Computed values

clean Ru(0001), reaction PhNMe2 → C8H10N* + H* (by C-H scission; PhNMe2 = N,N-dimethylaniline), A = 1.01 nm² per cell | r2SCAN+rVV10 (remark: not checked against measurements) | energy change of reaction from isolated reactants to adsorbed products: -3.85 eV